DFT results

Q: What does r²SCAN on HSE06 geometries give for Fe on Ge's site in rutile GeO2 [P42/mnm] (charge +1, spin 3/2, about D2h symmetry, nucleus: Ge with 6 O at 1.87 to 1.97 Å, 3.47 Å from the atom with the most spin, mean of 4 alike) (remark: the isotropic part lacks core polarization)?
A: The isotropic ⁷³Ge hyperfine constant is -0.20 MHz and the anisotropic ⁷³Ge hyperfine coupling constant b (A∥ = a + 2b) is -0.07 MHz.